formula & space group & case & functional & remark & result \\
\hline
quartz (SiO2) & P3221 & O self-interstitial paired with S incorporated on the O sublattice (O(i)–S(O)), in its lowest form at each charge & r2SCAN meta-GGA & the supercell may bias an open shell's anisotropy; not checked against measurements & ∂E^f/∂ε_biax, (001) plane, tensile ε > 0, q = +1, EF = VBM -144 meV/%; strain sensitivity of the defect formation energy under [100] uniaxial tensile stress, signed minimum over orientations (q = +1, Fermi level at VBM) -113 meV/%; maximum strain derivative of the defect formation energy over orientations, uniaxial tension along [100], charge state +1, Fermi level at the VBM -29 meV/% \\
monoclinic Ga2O3 & - & Zr incorporated on the Ga sublattice paired with N incorporated on the O sublattice (ZrGa–NO), in its lowest form at each charge & HSE06 hybrid DFT & the pair may not be bound; the supercell may bias an open shell's anisotropy; not checked against measurements & ∂E^f/∂ε_biax, (001) plane, tensile ε > 0, q = +1, EF = VBM -221 meV/%; slope of defect formation energy vs. tensile strain, uniaxial stress along [100], charge +1, Fermi level at the valence band edge -56 meV/% \\
sinoite (Si2N2O) & - & C incorporated on the N sublattice paired with B incorporated on the Si sublattice (CN–BSi), in its lowest form at each charge & HSE06 hybrid DFT & the supercell may bias an open shell's anisotropy; not checked against measurements & ∂E^f/∂ε_biax, (001) plane, tensile ε > 0, q = -1, EF = VBM 53 meV/%; slope of defect formation energy vs. tensile strain, uniaxial stress along [100], charge -1, Fermi level at the valence band edge 19 meV/% \\
Cu2O & Pn-3m & Zn incorporated on the Cu sublattice paired with Zn incorporated on the Cu sublattice (ZnCu–ZnCu), in its lowest form at each charge & HSEsol & the supercell may bias an open shell's anisotropy; not checked against measurements & biaxial strain coefficient of the defect formation energy ((001) plane, tensile positive), lowest value over all orientations, charge state +1, Fermi energy at the valence-band edge -35 meV/%; max. slope of formation energy vs. (001) biaxial tensile strain across orientational variants of the defect, q = +1, EF = VBM 8 meV/%; strain sensitivity of the defect formation energy under [110] uniaxial tensile stress, signed minimum over orientations (q = +1, Fermi level at VBM) -16 meV/%; maximum strain derivative of the defect formation energy over orientations, uniaxial tension along [110], charge state +1, Fermi level at the VBM 2 meV/% \\
zircon-type HfSiO4 & - & Ti incorporated on the Hf sublattice paired with P incorporated on the Si sublattice (TiHf–PSi), in its lowest form at each charge & HSE06 hybrid DFT & the supercell may bias an open shell's anisotropy; not checked against measurements & dE_f/dε for biaxial strain in the (001) plane, tension positive, q = 0 85 meV/%; rate of change of the formation energy with uniaxial-stress tensile strain along [100], q = 0, lowest value over orientations 25 meV/%; rate of change of the formation energy with uniaxial-stress tensile strain along [100], q = 0, highest value over orientations 55 meV/% \\
baddeleyite-type HfO2 & - & Nb incorporated on the Hf sublattice (NbHf), in its lowest form at each charge & r2SCAN meta-GGA & the supercell may bias an open shell's anisotropy; not checked against measurements & dE_f/dε for biaxial strain in the (001) plane, tension positive, q = 0 34 meV/%; strain derivative of the defect formation energy under uniaxial tension along [100], charge state 0 5 meV/% \\
bixbyite In2O3 & - & Mg incorporated on the In sublattice paired with Hf incorporated on the In sublattice (MgIn–HfIn), in its lowest form at each charge & DD-r2SCAN & the supercell may bias an open shell's anisotropy; not checked against measurements & biaxial strain coefficient of the defect formation energy ((001) plane, tensile positive), lowest value over all orientations, charge state +1, Fermi energy at the valence-band edge 20 meV/%; max. slope of formation energy vs. (001) biaxial tensile strain across orientational variants of the defect, q = +1, EF = VBM 83 meV/%; strain sensitivity of the defect formation energy under [110] uniaxial tensile stress, signed minimum over orientations (q = +1, Fermi level at VBM) 0 meV/%; maximum strain derivative of the defect formation energy over orientations, uniaxial tension along [110], charge state +1, Fermi level at the VBM 30 meV/% \\
bixbyite Y2O3 & - & Zr incorporated on the Y sublattice paired with Al incorporated on the Y sublattice (ZrY–AlY), in its lowest form at each charge & r2SCAN meta-GGA & the supercell may bias an open shell's anisotropy; unreliable, as a carrier is only weakly bound; not checked against measurements & lower bound over defect orientations of the formation energy change per unit tensile biaxial strain in the (001) plane, defect charge 0 60 meV/%; biaxial strain coefficient of the defect formation energy ((001) plane, tensile positive), highest value over all orientations, charge state 0 208 meV/%; rate of change of the formation energy with uniaxial-stress tensile strain along [110], q = 0, lowest value over orientations -23 meV/%; rate of change of the formation energy with uniaxial-stress tensile strain along [110], q = 0, highest value over orientations 127 meV/% \\